## tetragonal Hf5CP4 in I4/m
PET-OMat-S (machine-learned potential) results
Voigt–Reuss–Hill shear modulus: 84.21 GPa
isotropic Young's modulus in the Voigt–Reuss–Hill (VRH) scheme: 210.9 GPa
elastic stiffness constant C11: 290.9 GPa
elastic stiffness constant C12: 78.64 GPa
elastic stiffness constant C13: 43.10 GPa
elastic stiffness constant C33: 366.9 GPa